At the PET-OMAD-S (machine-learned potential) level, Pb2ZrO2Se2 (space group I4/mmm) (+1% uniaxial strain along [110]) shows a volume of 20.1 Å3/atom.